First-principles data

[r2SCAN+rVV10] NH2/NH-terminated β-Si3N4(0001) (6.0 NH2 nm⁻², 6.0 NH nm⁻²), reaction N-AlMe2* + NH3 + NH3 → N-AlMe(NH2)* + CH4 + NH3 (co-reactant's ligand exchange; following N-H* + AlMe3 → N-AlMe2* + CH4; the grafted Al is bonded to one N and two NH2 of the surface), 1.50 nm² cell: d(H–N) at the TS (bond formed) = 1.02 Å, d(H–C) at the TS (bond formed) = 1.37 Å, d(Al–N) at the TS (bond formed) = 1.81 Å, transition-state interatomic distance of the N–H bond broken in the reaction, smaller of two values = 1.37 Å, TS bond length of the longer of the two N–H bonds that are cleaved = 2.39 Å, transition-state interatomic distance of the Al–C bond broken in the reaction = 2.17 Å
[LAK on r2SCAN geometries] amorphous indium gallium zinc oxide with an atomic ratio of In:Ga:Zn = 1:3:2, O atom (bonded to 1 Ga and 2 Zn; 2.91 Å from the defect) at an O vacancy (charge +2; the missing O was bonded to 1 In and 3 Ga; nearest metals Ga at 2.2 Å, In at 2.3 Å, Ga at 2.5 Å, Ga at 2.6 Å and Ga at 3.0 Å) (remark: such values missed their lab check; a learned potential made the glass; the sign means little, as η is near 1): C_Q (e²qQ/h) of ¹⁷O = 3.93 MHz
[r2SCAN on HSE06 geometries] diamond cubic Si (space group Fd-3m), Au on Si's site next to C on Si's site, charge -1, spin 1, about C3v symmetry, nucleus: Si with 4 Si at 2.36 Å, 7.69 Å from the atom with the most spin, mean of 6 alike (remark: the isotropic part lacks core polarization): A_iso(²⁹Si) = -4.86 MHz, ²⁹Si dipolar hyperfine coupling T (A∥ = a_iso + 2T) = -0.97 MHz
[DFT (r2SCAN)] B on the Si site at the (111) twin boundary in MnP-type NiSi, substituting for Si 1.1 Å from the boundary plane, one solute atom per 1.14 nm² (remark: not checked against measurements): bulk-to-segregation-site energy difference for the solute, substitutional in bulk NiSi as reference (negative = exothermic segregation) = -0.51 eV